First-principles data

La4IrS3 in I4/mmm; r2SCAN+rVV10; bare Drude plasma energy: 2.91 eV; minimum unscreened plasma energy over polarizations: 2.29 eV; energy of the lowest plasmon mode: 11.57 eV; fraction of incident sunlight absorbed by an opaque specimen: 61 %; daylight transmittance of a 10 nm film: 60 %; width of the hyperbolic frequency range: 0.00 eV
AgFeOSe in P4/nmm; r²SCAN; average volume per atom: 17.0 Å³/atom
Ti3CuAl2C in Fd-3m; r²SCAN; average Bader volume of Ti: 10.6 Å^3; average Bader volume of Cu: 23.8 Å^3; average Bader volume of Al: 12.6 Å^3; average Bader volume of C: 14.0 Å^3
Sc2MgZn2 in P4/mbm; r²SCAN; average Bader volume of Sc: 13.2 Å^3; average Bader volume of Mg: 10.4 Å^3; average Bader volume of Zn: 30.6 Å^3
CoSi(BO3)2 in R-3; HSE; max. abs. magnetic moment per Co atom (within atomic spheres): 2.67 μ_B
Y2RhIrGa2 in Pmc2_1; r²SCAN; N(E_F) including spin-orbit coupling: 0.65 per eV per atom
W2Ni3Ir4 in C2/m; r²SCAN; ratio of absorption cross-section to particle volume for a small sphere suspended in water at wavelengths of 400 to 700 nm: 7.7 μm²/μm³; ratio of absorption cross-section to particle volume for a small sphere suspended in water at wavelengths of 700 to 1350 nm: 3.7 μm²/μm³
RbS2IO8 in C2/m; r²SCAN; K/μ: 2.39; v_l: 2.78 km s⁻¹; speed of sound (transverse waves): 1.44 km s⁻¹; v_m: 1.61 km s⁻¹; T_D: 183 K; lower limit of lattice thermal conductivity: 0.46 W/(m·K)
Tl2ZnFeF6 in Immm; r2SCAN+U; magnitude of the spin contribution to the iron magnetic moment in the presence of SOC: 3.50 μ_B
Dy4RhCd in F-43m; r²SCAN; real dielectric function ε_1(633 nm): 2.4; imaginary permittivity ε″ at 633 nm: 19
Cs2LiCuF6 in P-3m1; HSE; theoretical E_gap: 4.22 eV
NiPdAl2 in P4/mmm; r²SCAN; Drude plasma frequency: 7.35 eV; square root of the mean-square Fermi velocity: 8.92 ×10⁵ m/s; product of electrical resistivity ρ and carrier mean free path λ: 8.27 ×10⁻¹⁶ Ω m²; minimum unscreened plasma frequency: 7.15 eV; largest intraband plasma frequency: 7.45 eV; best-axis ρλ: 8.09 ×10⁻¹⁶ Ω m²
Y2RuAl in P4/mmm; r²SCAN; NN Y–Ru separation: 2.96 Å; NN Y–Al separation: 3.13 Å
BaYbZn2Sn2 in P-3m1; r²SCAN; Im ε_inter at ħω = 0.5 eV: 19; Im ε_inter at ħω = 0.75 eV: 18; Im ε_inter at ħω = 1 eV: 17; Im ε_inter at ħω = 1.25 eV: 17; Im ε_inter at ħω = 1.5 eV: 18; Im ε_inter at ħω = 2 eV: 23
Na4Y3MoO8 in R-3m; r2SCAN+U shifted to the HSE06 gap; refractive index in the long-wavelength limit: 1.93; high-frequency dielectric constant: 3.73; index of refraction n for 589 nm light: 1.98; long-wavelength birefringence: 0.112; birefringence at 589 nm: 0.126; Abbe number: 26
C15H16N2O5S in P-1; r2SCAN+rVV10; NN C–H separation: 1.08 Å; NN C–O separation: 1.20 Å; NN C–N separation: 1.31 Å; closest C–C contact distance: 1.36 Å; NN C–S separation: 1.73 Å
Ag2CuGeS4 in Pmn2_1; r²SCAN; G-modulus: 17.5 GPa; Young's modulus of elasticity: 48.3 GPa; Poisson's ratio (μ): 0.38; volumetric mass density: 4.81 g/cm^3; B: 66.5 GPa; universal anisotropy index (5G_V/G_R + K_V/K_R − 6): 0.69
Ni5O4(AsO4)2 in C2; HSE; max. abs. magnetic moment per Ni atom (within atomic spheres): 1.72 μ_B; max. abs. magnetic moment per O atom (within atomic spheres): 0.35 μ_B
TlSrBr2Cl in Cmcm; r2SCAN+rVV10; theoretical lowest direct bandgap including spin-orbit interaction: 4.13 eV
Sr2HfPd3Sb4 in P-4m2; r²SCAN; theoretical E_gap: 0.00 eV
Ca3AgSi3 in C2/m; r²SCAN; bare Drude plasma energy: 2.56 eV; minimum unscreened plasma energy over polarizations: 1.25 eV; energy of the lowest plasmon mode: 13.38 eV; fraction of incident sunlight absorbed by an opaque specimen: 58 %; daylight transmittance of a 10 nm film: 30 %; width of the hyperbolic frequency range: 0.15 eV
Li4Sn3O8 in R-3m; r²SCAN; VB1–VB2 splitting: 0.00 eV
Pd4Pt4Zn in I4/mmm; r²SCAN; Pd-site V_zz: 2.25 ×10²¹ V/m²; asymmetry parameter of the electric field gradient at Pd: 0.94; Pd NQCC (absolute value): 35.9 MHz; frequency of the uppermost Pd NQR line: 9.59 MHz; Zn-site V_zz: -0.85 ×10²¹ V/m²; asymmetry parameter of the electric field gradient at Zn: 0.00
MoFe3 in P4/mmm; r²SCAN; ratio of absorption cross-section to particle volume for a small sphere suspended in water at wavelengths of 400 to 700 nm: 11 μm²/μm³; ratio of absorption cross-section to particle volume for a small sphere suspended in water at wavelengths of 700 to 1350 nm: 4.1 μm²/μm³
LaSc2Ag2 in P4/mbm; r²SCAN; magnetic moment on the lanthanum atom: 0.34 μ_B; magnetic moment on the scandium atom: 0.14 μ_B
Ti6Sn2O in I4/mmm; r²SCAN; oxygen 2p occupation number per atom: 5.0; DOS-weighted average of E − E_F over occupied O 2p states: -7.22 eV
LiBaVF6 in C2; r2SCAN+U; average Bader volume of Li: 2.9 Å^3; average Bader volume of Ba: 25.9 Å^3; average Bader volume of V: 7.8 Å^3; average Bader volume of F: 15.9 Å^3
Ba4AgZr3O12 in Im-3m; r²SCAN; asymmetry parameter of the electric field gradient at Zr: 0.00; Zr NQCC (absolute value): 37.7 MHz; frequency of the uppermost Zr NQR line: 11.3 MHz
La3SbAsO in P2_1/m; r2SCAN+rVV10; NN La–O separation: 2.34 Å; NN La–As separation: 3.01 Å; NN La–Sb separation: 3.26 Å
CuScTe2 in C2/m; r2SCAN+SOC; spin-orbit split-off energy: 0.70 eV; valence-band spin splitting: 0.00 meV; coefficient α of the SOC-induced valence-band spin splitting: 0.00 eV Å; conduction-band spin splitting: 0.00 meV; coefficient α of the linear-in-k spin splitting in the conduction band: 0.00 eV Å
Zn5In2S8 in I-4m2; r²SCAN; G-modulus: 28.5 GPa; Young's modulus of elasticity: 73.7 GPa; Poisson's ratio (μ): 0.29; volumetric mass density: 4.16 g/cm^3; B: 59.4 GPa; universal anisotropy index (5G_V/G_R + K_V/K_R − 6): 0.94
Ca2RhAu in P4/mmm; r²SCAN; G-modulus: 29.5 GPa; Young's modulus of elasticity: 76.6 GPa; Poisson's ratio (μ): 0.30; volumetric mass density: 7.33 g/cm^3; B: 64.0 GPa; universal anisotropy index (5G_V/G_R + K_V/K_R − 6): 0.07